When tetragonal TiCoNiAl [P42/mmc] is calculated with MVS, the density of states within about 0.4 eV of the Fermi level is 0.771 states/eV per atom.